DFT results

| compound | symmetry | method | calculated bandgap [eV] |
|---|---|---|---|
| Pd5Co | Amm2, no. 38 | DFT-HSE06 | 0.00 |
| TiAl3-type InPd3 | I4/mmm, no. 139 | vdW-DF | 0.00 |